Computed values

With r2SCAN+rVV10, we obtain for the etch step (*Ge)SiBr3 + HF(g) + H2O(g) → *GeH + H2O(g) + SiBr3F(g) (HF breaking the last Si-Ge back bond, with H2O as the proton's relay) on (111) surface of germanium with every outermost atom terminated by a single hydrogen atom (1.25 nm² surface cell) a ZPE correction to the coadsorption energy of both molecules before reaction of 0.14 eV and a ΔZPE of reaction (isolated reactants to isolated products) of 0.01 eV.